crystal & system & functional & remark & result \\
\hline
Mg in place of Hf at the 180° domain wall on (010) in polar orthorhombic (Pca21) Hf0.5Zr0.5O2 & with the tetragonal pattern reversed and the polar layers in register, which is locally Pbca, cations ordered in planes that alternate along c, charge -2, defect at (0, 0, 0) of the non-polar parent's cell, one defect per 53 Å² of wall, wall moving with oxygen crossing the cation plane & PBEsol on r2SCAN+rVV10 geometries & not checked against measurements & domain-wall motion barrier without the defect, for the same wall area 0.729 eV \\
amorphous In-Ga-Zn oxide (In:Ga:Zn = 1:3:2) & O atom (bonded to 1 Ga and 3 Zn; 3.37 Å from the defect) at interstitial H (charge -1; as a hydroxyl; nearest metals Ga at 2.4 Å, Zn at 2.6 Å, In at 2.9 Å, Zn at 3.0 Å and Zn at 3.0 Å) & HSE06 on r2SCAN geometries & such values missed their lab check; a learned potential made the glass; metals trap two of the electrons, and in HSE06 such forms are almost never as stable as charge +1; includes a lasting rearrangement of the glass; the sign means little, as η is near 1 & ¹⁷O quadrupole coupling C_Q (eQV_zz/h) -3.67 MHz \\
polar dissociation of an isolated GeH(NH$_2$) molecule to Ge(NH$_2$)⁺ and H⁻ by electron impact & - & ωB97M-V//ωB97X-D3(BJ) & not checked against measurements & thermochemical threshold at 0 K 8.91 eV \\
amorphous InGaZnO_x (In/Ga/Zn molar ratio 1/2/1) & Zn atom (neighbours O at 1.88, 1.92 and 2.00 Å; nearest metal Ga at 3.10 Å; 2.35 Å from the defect) at an O vacancy (charge +1; the missing O was bonded to 1 In, 1 Ga and 1 Zn; nearest metals Ga at 1.9 Å, Zn at 2.3 Å, In at 2.5 Å, Ga at 3.2 Å and Zn at 3.2 Å) & LAK on r2SCAN geometries & a learned potential made the glass; this form is never the stable one in HSE06 & spin-up minus spin-down s-electron count in the atomic PAW sphere 0.001 electrons; spin-up minus spin-down p occupancy of the atom's PAW sphere 0.002 electrons; l = 2 spin population in the atom's PAW augmentation sphere 0.007 electrons \\
diamond cubic Si & Pt–As defect pair (PtSi–AsSi), charge -1, spin 1, about C3v symmetry, nucleus: Si with 3 Si at 2.34 to 2.36 Å and 1 As at 2.37 Å, 3.88 Å from the atom with the most spin, mean of 3 alike & DD-PBE0 on HSE06 geometries & the ground state is unsure; sensitive to the k-mesh & ∫(ρ↑ − ρ↓) dV over the atom's Voronoi cell 0.022 electrons \\
hafnon (HfSiO$_4$) & Nb substitutional on Hf (NbHf) & DD-RSH-CAM & - & minimum Nb–O interatomic distance in charge state +1 2.04 angstrom; Nb dopant offset from the lattice site at q = +1 0.00 angstrom; minimum Nb–O interatomic distance in charge state 0 2.13 angstrom; Nb dopant offset from the lattice site at q = 0 0.00 angstrom; minimum Nb–O interatomic distance in charge state -1 2.11 angstrom; Nb dopant offset from the lattice site at q = -1 0.18 angstrom \\
the reaction HCO* → CH* + O* on Ru(0001) & - & rev-vdW-DF2 & - & stretched C-O bond length in the TS geometry (bond breaking) 1.78 angstrom; abs(ν$_{imag}$) at the TS, rigid slab 584 cm^-1; net Bader charge of the adsorbate at the transition state -0.95 e; ΔZPE‡ (forward) -0.06 eV \\
SiClI_ads → SiCl_ads + I_ads on silicon-terminated NiSi$_2$(111) & - & RPBE//rev-vdW-DF2 & no saddle, as the path falls straight to the products; the top lies below the separated reactants or products & maximum energy along the proposed reaction path, relative to the adsorbed reactant -0.04 eV \\
gas-phase electron-impact dissociative ionization e + Ru(O)H → RuO⁺ + H + 2e & - & ωB97M-V//ωB97X-D3(BJ) & not checked against measurements; a ground state's spin is unsure & thermochemical threshold at 0 K 11.12 eV \\
the gas-phase reaction CH3Br → CH2Br + H & - & ωB97M-V//PBE0-D3(BJ) & - & bond dissociation enthalpy at 298 K 420.6 kJ/mol; ΔG$_r$ at 298 K and 1 bar 382 kJ/mol; ΔG$_r$ at 500 K and 1 bar 355 kJ/mol; ΔG$_r$ at 700 K and 1 bar 326 kJ/mol \\
OH-terminated amorphous SiO$_2$ (4.1 OH/nm²) & reaction O-H* + SiPh(OMe)3 → O-Si(OMe)3* + C6H6 (first ligand exchange), 1.45 nm² simulation cell & HSE06-D3(BJ)//r2SCAN+rVV10 & not checked against measurements; one patch of a glass that a learned potential made & ΔE$_{ads}$ before reaction (negative if bound) -1.62 eV; reaction energy from separated reactants to separated products -2.02 eV; overall reaction energy at the best site found, separated reactants to separated products -2.09 eV; energy of the adsorbed products relative to the separated reactants, before desorption -2.28 eV; desorption energy of the gas-phase product 0.26 eV \\
ZnF$_2$(110) facet & reaction Zn* + F* + HBr(g) → ZnBr* + HF(g) at a top Zn atom (originally bonded to 5 F), in-plane supercell area: 1.65 nm2 & RPBE//r2SCAN+rVV10 & not checked against measurements & reaction energy of the ligand's uptake -0.20 eV \\
formation of the In(SH)⁺/SH⁻ ion pair in electron collisions with free In(SH)$_2$ molecules & - & B2GP-PLYP-D3(BJ)//ωB97X-D3(BJ) & not checked against measurements & thermochemical threshold at 0 K 7.67 eV \\
single S-for-Si substitution in the terminating Si plane of IrSi(011) & axis convention b < a < c & RPBE on rescaled rev-vdW-DF2 geometries & the same calculation in rev-vdW-DF2 missed its lab check on pure metals; reference state: a whole plane shifted sideways, so it may depend on the slab's size & energy of the impurity at this site relative to the same kind of site 4.5 Å deep (negative means more stable here) -1.63 eV \\
gaseous GeClI & name: chloroiodogermylene & ωB97M-V without VV10//ωB97X-D3(BJ) & not checked against measurements & mean static electronic polarisability 12.5 Å³ \\
amorphous InGaO_x (In/Ga = 1/2) & O atom (bonded to 1 In and 3 Ga; 3.25 Å from the defect) at interstitial H (charge +1; as a hydroxyl; nearest metals Ga at 2.3 Å, In at 2.5 Å, In at 2.5 Å, Ga at 2.7 Å and Ga at 2.9 Å) & LAK on r2SCAN geometries & such values missed their lab check; a learned potential made the glass & ¹⁷O quadrupole coupling C_Q (eQV_zz/h) 2.23 MHz \\